According to HSE06 ΔSCF on r²SCAN+rVV10 geometries, an F atom (in F4Mo; bonded to Mo) of reacted MoF6 (split into F4Mo (on Al and N) and 2 × F (on Al)) on pristine AlN (10-10) facet (coverage 1.08 per nm²) (remark: its lab check passed, but had no case like this; other products may be lower; less sure, as electrons probably drifted into a level that the hole pulls down) has a F 1s binding energy (referenced to the vacuum level of the adsorbate-free surface, calibrated to one measured line) of 689.70 eV. At the PBEsol ΔSCF on r²SCAN+rVV10 geometries level, an F atom (in C5HF6O2; bonded to C; one of 6 alike) of reacted hexafluoroacetylacetone (enol) (split into C5HF6O2 (on Hf) and H (on O)) on aminated monoclinic HfO2(001), with 3.8 bridging NH2 and 3.8 bridging OH per nm² (coverage 0.95 per nm²) (remark: its lab check passed, but had no case like this; the surface is metastable, as it has a lower form; other products may be lower) shows a F 1s binding energy (referenced to the vacuum level of the adsorbate-free surface, calibrated to one measured line) of 692.65 eV. According to r²SCAN ΔSCF on r²SCAN+rVV10 geometries, an F atom (in F3Ti; bonded to Ti; one of 3 alike) of the adsorbed product of the step N-H* + TiF4 → N-TiF3* + HF on fully NH-covered TiN(111), with NH on the N sites that continue the bulk lattice (coverage 1.08 per nm²) (remark: its lab check passed, but had no case like this; an idealized termination; the product may have lower forms) has an E_B(F 1s) (E_F = 0, calibrated to one experimental line) of 685.38 eV. According to RPBE ΔSCF on r²SCAN+rVV10 geometries, an F atom (bonded to Hf, and to Co of the surface; one of 2 alike) of intact adsorbed HfF4 on bare Co(0001) (coverage 1.19 per nm²) (remark: its lab check passed, but had no case like this) has an E_B(F 1s) (E_F = 0, calibrated to one experimental line) of 684.08 eV. According to PBEsol ΔSCF on r²SCAN+rVV10 geometries, an F atom (bonded to Ta; F-Ta 1.90 Å; one of 4 alike) of intact adsorbed TaF5 on OH/H-terminated Si(100)-(2×1) (one of each per dimer, all OH on the same side of the dimer row) (coverage 0.85 per nm²) (remark: its lab check passed, but had no case like this; the surface is metastable, as it has a lower form) has a F 1s binding energy (referenced to the vacuum level of the adsorbate-free surface, calibrated to one measured line) of 689.78 eV. At the r²SCAN ΔSCF on r²SCAN+rVV10 geometries level, an F atom (bonded to Si of the surface) of reacted TaF5 (split into F4Ta (on Si) and F (on Si)) on bare (010) surface of NiSi (space group Pnma, b < a and b < c) (coverage 0.89 per nm²) (remark: its lab check passed, but had no case like this; the thin slab distorts; the surface is metastable, as it has a lower form; other products may be lower) shows an E_B(F 1s) (E_F = 0, calibrated to one experimental line) of 685.13 eV. According to RPBE ΔSCF on r²SCAN+rVV10 geometries, an F atom (bonded to C, and to Mo of the surface) of intact adsorbed CF2 on 0.5 ML O(3-fold hollow)/Mo(110)-(2×1) (coverage 0.89 per nm²) (remark: its lab check passed, but had no case like this) has an E_B(F 1s) (E_F = 0, calibrated to one experimental line) of 685.39 eV. At the HSE06 ΔSCF on r²SCAN+rVV10 geometries level, an F atom (in F4W; bonded to W; one of 4 alike) of the adsorbed product of the step O-H* + O-WF5* → (O)2WF4* + HF (earlier: WF6 binds at O-H and loses F as HF) on hydroxylated α-Al2O3(0001), with 15.3 bridging OH per nm² (coverage 0.73 per nm²) (remark: its lab check passed, but had no case like this; the product may have lower forms) shows a F 1s binding energy (referenced to the vacuum level of the adsorbate-free surface, calibrated to one measured line) of 688.85 eV. According to r²SCAN ΔSCF on r²SCAN+rVV10 geometries, an F atom (bonded to W, and to Ta of the surface; F-W 2.10 Å, F-surface Ta 2.13 Å; one of 4 alike) of intact adsorbed WF6 on bare cubic TaN(100), distorted (coverage 0.65 per nm²) (remark: its lab check passed, but had no case like this; the thin slab distorts; the surface is metastable, as it has a lower form; a lower magnetic state wasn't used; the slab is probably too thin, so it may be 0.4 eV off; a bond of the surface opens) has an E_B(F 1s) (E_F = 0, calibrated to one experimental line) of 685.31 eV. At the PBEsol ΔSCF on r²SCAN+rVV10 geometries level, an F atom (in F5Mo; bonded to Mo, and to Cu of the surface; F-Mo 1.94 Å, F-surface Cu 2.14 Å; one of 2 alike) of the adsorbed product of the step MoF6 → MoF5* + F* on clean Cu(111) (coverage 1.14 per nm²) (remark: its lab check passed, but had no case like this; may be in another magnetic state; the product may have lower forms) shows an E_B(F 1s) (E_F = 0, calibrated to one experimental line) of 683.77 eV. At the HSE06 ΔSCF on r²SCAN+rVV10 geometries level, an F atom (in F5W; bonded to W; F-W 1.89 Å; one of 4 alike) of the adsorbed product of the step WF6 → WF5* + F* on pristine GaAs (110) facet (coverage 0.74 per nm²) (remark: its lab check passed, but had no case like this; the product may have lower forms; less sure, as electrons probably drifted into a level that the hole pulls down) shows a F 1s binding energy (referenced to the vacuum level of the adsorbate-free surface, calibrated to one measured line) of 690.20 eV. At the PBEsol ΔSCF on HSE06 geometries level, an added F atom (bonded to 1 Zr at 2.15 Å and 1 Hf at 2.16 Å with an angle of 108°; 0.8 Å into the orthorhombic Hf0.5Zr0.5O2 from the interface) at an O vacancy with added 2 F (charge 0; 0.7 Å into the orthorhombic Hf0.5Zr0.5O2 from the interface) in a stack of (100)-oriented orthorhombic Hf0.5Zr0.5O2 on amorphous SiO2 (remark: atoms' shifts narrowly missed their lab check; one small model of the interface; the alloy is an ordered stand-in) shows a core-level F 1s binding energy (from the valence band maximum of orthorhombic Hf0.5Zr0.5O2, calibrated to one measured line) of 683.47 eV. At the HSE06 ΔSCF on r²SCAN+rVV10 geometries level, an F atom (bonded to C; one of 2 alike) of intact adsorbed CHF3 on hydroxylated monoclinic ZrO2 (-111) facet with 4.5 μ-OH groups per nm² (coverage 0.75 per nm²) (remark: its lab check passed, but had no case like this) shows a F 1s binding energy (referenced to the vacuum level of the adsorbate-free surface, calibrated to one measured line) of 693.72 eV. According to PBEsol ΔSCF on r²SCAN+rVV10 geometries, an F atom (in C4F5; bonded to C; F-C 1.31 Å; one of 2 alike) of reacted hexafluorobutadiene (split into C4F5 (on Mg and O) and F (on Mg)) on pristine MgO (100) facet (coverage 0.71 per nm²) (remark: its lab check passed, but had no case like this; other products may be lower) has a F 1s binding energy (referenced to the vacuum level of the adsorbate-free surface, calibrated to one measured line) of 693.12 eV. According to HSE06 ΔSCF, an added F atom (bonded to 1 Si at 1.68 Å; 2.4 Å into the amorphous SiO2 from the interface at the Si face (0001) of 4H-SiC) at a regular C-C bond with added 2 F (charge -2; 0.2 Å into the amorphous SiO2 from the interface at the Si face (0001) of 4H-SiC) in a stack of SiO2/4H-SiC (polar faces, model 4) (remark: atoms' shifts narrowly missed their lab check; one small model of the interface; the passivant doesn't stay bonded at the defect) has a F 1s CEBE (zero at E_V of 4H-SiC, scale calibrated to one measured line) of 681.19 eV. At the PBEsol ΔSCF on r²SCAN+rVV10 geometries level, an F atom (bonded to Mo; one of 3 alike) of intact adsorbed MoF6 on bare hexagonal La2O3(0001) (coverage 0.83 per nm²) (remark: its lab check passed, but had no case like this; partly dissociated, with a bond stretched by over 18%; at best metastable, as a reacted form is lower; a bond of the surface opens; a little less sure, as it converged slowly) shows a F 1s binding energy (referenced to the vacuum level of the adsorbate-free surface, calibrated to one measured line) of 689.43 eV.